compound & space group & case & functional & remark & result \\
\hline
tetragonal Zr6AuAg & #139 & neutral zirconium vacancy defect (next to 12 Zr), 32-atom cell & r2SCAN+SOC & - & density of states within about 0.4 eV of the Fermi energy 0.933 states/eV per atom \\
Co8NiB2Si4 & I-42m & neutral Co-on-B antisite, 30-atom cell & GGA-PBEsol & - & density of states within about 0.4 eV of the Fermi energy 0.924 states/eV per atom; spin polarization around the Fermi energy -15.94 %; M_tot per cell 6.8 μB; largest local magnetic moment (spin contribution) 1.464 μB \\
ScWCr4 & F-43m & Mo substituting for W, 12.5% Mo & AM05 & - & density of states within about 0.4 eV of the Fermi energy 0.762 states/eV per atom \\
hexagonal SrCuGe & #187 & iron replacing copper, 1 in 8 & HSE & doubtful & density of states within about 0.4 eV of the Fermi energy 0.388 states/eV per atom \\
orthorhombic CdZnS2 & #25 & selenium replacing sulfur (next to 4 Cd), 1 in 12 & HSE & doubtful: it includes the strain energy of another functional's geometry & ΔE_sub 0.12 eV \\
rhombohedral Co2PtNi3(0001) surface & #166 & 18.5 Å film & r²SCAN & - & E_vac − EF 4.78 eV \\
tetragonal V3Mo2Ru(110) surface & #123 & 4.3 Å film & GGA-PBEsol & - & surface energy 3.00 J m-2 \\
monoclinic Y6GeTe3Se2 & #12 & bromine replacing tellurium (site 1 of 2), 1 in 9 & r²SCAN & - & density of states within about 0.4 eV of the Fermi energy 0.398 states/eV per atom \\
triclinic Bi2Sb4Se4Te5 & #1 & neutral selenium antisite on the antimony site (site 2 of 4), 30-atom cell & r2SCAN+D3(BJ)-ATM & doubtful & M_tot per cell 0.000 μB; largest local magnetic moment (spin contribution) 0.000 μB \\
monoclinic Cd4Zn2S5Te & #8 & neutral cadmium vacancy defect (site 2 of 4), 24-atom cell & r²SCAN & doubtful: the moment doesn't fit the electron count, so bands are partly filled on this k-mesh & M_tot per cell 1.049 μB; largest local magnetic moment (spin contribution) 0.192 μB \\
In4Ga2PAs5 & Pmm2 & Sb substituting for As (site 3 of 5), 1 in 10 & HSE & doubtful: it includes the strain energy of another functional's geometry & ΔE_sub 0.59 eV \\
hexagonal Ti5In(10-10) surface & #189 & 4.4 Å film & GGA-PBEsol & - & surface energy 2.23 J m-2 \\
cubic RhGaSb(110) surface & #216 & 10.8 Å film & EV93 & - & E_vac − EF 4.10 eV \\
monoclinic boron disulfide & #14 & gallium replacing boron (site 1 of 2), 1 in 16 & HSE06+D3(BJ) & doubtful: the cell isn't fully relaxed & calculated widest band gap in the vicinity of the Fermi level 3.216 eV; calculated occupied-unoccupied gap 3.216 eV \\
tetragonal PdCuIn4 & #97 & neutral palladium vacancy defect, 24-atom cell, from the pure elements & AM05 & doubtful: it includes the strain energy of another functional's geometry & formation energy E_f 1.63 eV \\
tetragonal Ti2In & #139 & silver replacing indium, 1 in 9 & HSE & - & density of states within about 0.4 eV of the Fermi energy 0.584 states/eV per atom \\
RuCuZn2 & - & (110) film, about 8 Å thick & MGGAC & - & E_vac − EF 4.71 eV \\
VSe2 & R3m & sheet, 3 layers & HISS & - & total magnetic moment per atom 0.33 μB per atom \\
tetragonal Pb6Cd2TeSSe6 & #107 & - & r²SCAN & - & formation energy -0.60 eV per atom \\
tetragonal HfZr4C4(100) surface & #87 & 11.1 Å film & r2SCAN+SOC & doubtful: it includes the strain energy of another functional's geometry & surface energy 2.31 J m-2 \\
triclinic Ge15C & #1 & neutral germanium vacancy defect (site 3 of 15), 32-atom cell & r²SCAN & - & average nearest-neighbor outward relaxation at the defect site -0.274 Å; maximum atomic displacement in the host lattice 0.454 Å \\
hexagonal barium nickel trioxide & #186 & iridium replacing nickel, 1 in 6 & GGA-PBEsol & - & M_tot per cell 1 μB; largest local magnetic moment (spin contribution) 0.519 μB \\
trigonal tristrontium dibismuthide(11-20) surface & #164 & 5.6 Å film & GGA-PBEsol & - & electron affinity 2.90 eV \\
tetragonal CaY2O2(100) surface & #139 & 5.8 Å film & HSE & - & E_vac − EF 2.44 eV \\